{"compound": "HfNbW2Mo4", "space_group": "P4/mmm", "method": "rSCAN", "D(E) averaged from about 0.2 eV below to about 0.2 eV above E_F [states/eV per atom]": 0.565}
{"compound": "MoReS2Te2", "space_group": "P3m1", "system": "+1.6% uniaxial strain along [0001]", "method": "r2SCAN", "D(E) averaged from about 0.2 eV below to about 0.2 eV above E_F [states/eV per atom]": 0.416}
{"compound": "WMo", "space_group": "Cmmm", "method": "rev-vdW-DF2", "D(E) averaged from about 0.2 eV below to about 0.2 eV above E_F [states/eV per atom]": 0.539}
{"compound": "alpha-Ti", "space_group": "P63/mmc", "system": "+1% biaxial strain in the (0001) plane", "method": "r2SCAN", "D(E) averaged from about 0.2 eV below to about 0.2 eV above E_F [states/eV per atom]": 0.908, "⟨v_F⟩ [10⁵ m/s]": 3.180, "strain energy [meV/atom]": 1.678, "mean in-plane stress (negative in compression) [GPa]": 2.127}
{"compound": "Nb3WS4Se4", "system": "two-dimensional crystal, uniaxially strained in-plane by +3%, normal to a shortest lattice vector, remaining dimensions unchanged", "method": "GFN1-xTB (tight binding)", "D(E) averaged from about 0.2 eV below to about 0.2 eV above E_F [states/eV per atom]": 0.907, "strain energy [meV/atom]": 5.543, "σ_2D (uniaxial, tensile positive) [N/m]": 1.663}
{"compound": "rock-salt TiN", "space_group": "Fm-3m", "system": "+2.4% biaxial strain in the (111) plane, other dimensions held", "method": "LDA", "D(E) averaged from about 0.2 eV below to about 0.2 eV above E_F [states/eV per atom]": 0.435, "⟨v_F⟩ [10⁵ m/s]": 6.834}
{"compound": "tetragonal chromium monoboride", "system": "-1% [100] uniaxial strain", "method": "PBEsol", "D(E) averaged from about 0.2 eV below to about 0.2 eV above E_F [states/eV per atom]": 0.514, "strain energy [meV/atom]": 1.355}
{"compound": "La2RuAlO6", "space_group": "Fm-3m", "method": "PBEsol", "D(E) averaged from about 0.2 eV below to about 0.2 eV above E_F [states/eV per atom]": 0.403}
{"compound": "LiIn", "space_group": "Fd-3m", "method": "LDA", "D(E) averaged from about 0.2 eV below to about 0.2 eV above E_F [states/eV per atom]": 0.208, "⟨v_F⟩ [10⁵ m/s]": 6.413}
{"compound": "NbBiI", "space_group": "P3m1", "method": "MS2", "D(E) averaged from about 0.2 eV below to about 0.2 eV above E_F [states/eV per atom]": 1.064, "⟨v_F⟩ [10⁵ m/s]": 2.708}
{"compound": "Fe3Ni3C2", "space_group": "C2", "method": "PBE", "D(E) averaged from about 0.2 eV below to about 0.2 eV above E_F [states/eV per atom]": 0.779, "near-E_F spin polarization [%]": -29.98, "maximum local spin moment [μB]": 2.014}
{"compound": "ordered ZnSiSe1.5Te1.5", "space_group": "Cm", "method": "PBE+D3(BJ)", "D(E) averaged from about 0.2 eV below to about 0.2 eV above E_F [states/eV per atom]": 0.299}
{"compound": "Ir2CoNiAl4", "space_group": "P4/mmm", "method": "PBEsol", "D(E) averaged from about 0.2 eV below to about 0.2 eV above E_F [states/eV per atom]": 0.416, "near-E_F spin polarization [%]": 16.77, "maximum local spin moment [μB]": 0.392}
{"compound": "ordered Zr0.25Ti0.75Si", "space_group": "Pm", "method": "optB88-vdW", "D(E) averaged from about 0.2 eV below to about 0.2 eV above E_F [states/eV per atom]": 0.320}
{"compound": "PtCo2Ni", "space_group": "P3m1", "method": "LDA", "D(E) averaged from about 0.2 eV below to about 0.2 eV above E_F [states/eV per atom]": 0.894, "⟨v_F⟩ [10⁵ m/s]": 3.519, "near-E_F spin polarization [%]": -57.91, "maximum local spin moment [μB]": 1.723}
{"compound": "Fe5Co2PdNi2", "space_group": "P4/mmm", "system": "P = 6 GPa", "method": "PBE", "D(E) averaged from about 0.2 eV below to about 0.2 eV above E_F [states/eV per atom]": 1.129, "near-E_F spin polarization [%]": -74.75, "maximum local spin moment [μB]": 2.846}
{"compound": "Ag2CoSn", "space_group": "P4/nmm", "system": "under +3.6% shear between [001] and [110]", "method": "MS2", "D(E) averaged from about 0.2 eV below to about 0.2 eV above E_F [states/eV per atom]": 0.347}
{"compound": "TaNb2N3", "space_group": "Cm", "system": "-1.5% (001) biaxial strain", "method": "PBE", "D(E) averaged from about 0.2 eV below to about 0.2 eV above E_F [states/eV per atom]": 0.081, "strain energy [meV/atom]": 11.05, "mean in-plane stress (negative in compression) [GPa]": -10.85}
{"compound": "copper", "space_group": "Fm-3m", "system": "ε = +1.6% along [110], all other strain components zero", "method": "r2SCAN", "D(E) averaged from about 0.2 eV below to about 0.2 eV above E_F [states/eV per atom]": 0.285, "⟨v_F⟩ [10⁵ m/s]": 11.48, "strain energy [meV/atom]": 1.266, "σ_uniaxial (tensile > 0) [GPa]": 3.663}
{"compound": "LiCdSn", "space_group": "P63/mmc", "system": "fixed LiMgSn cell", "method": "revPBE+D3(BJ)", "remark": "doubtful", "D(E) averaged from about 0.2 eV below to about 0.2 eV above E_F [states/eV per atom]": 0.431}
{"compound": "monoclinic Cr3Se4", "space_group": "C2/m", "system": "+0.8% uniaxial strain along [010]", "method": "PBE", "D(E) averaged from about 0.2 eV below to about 0.2 eV above E_F [states/eV per atom]": 0.329, "near-E_F spin polarization [%]": 81.97, "maximum local spin moment [μB]": 3.379, "strain energy [meV/atom]": 0.327, "σ_uniaxial (tensile > 0) [GPa]": 0.715, "measured": "unstrained Cr3Se4 (C2/m): ordered moment = 3 μB (for Cr, 4.2 K, Cr II site)"}
{"compound": "ordered Sn0.1Ge0.9", "space_group": "Imm2", "system": "+1.6% [001] uniaxial strain", "method": "PBE+SOC", "D(E) averaged from about 0.2 eV below to about 0.2 eV above E_F [states/eV per atom]": 0.032}
{"compound": "PtIrNiAl", "space_group": "R3m", "method": "LDA", "D(E) averaged from about 0.2 eV below to about 0.2 eV above E_F [states/eV per atom]": 0.985}
{"compound": "ordered W2Ga0.5Al0.5C", "space_group": "P-6m2", "method": "PBE", "D(E) averaged from about 0.2 eV below to about 0.2 eV above E_F [states/eV per atom]": 0.558}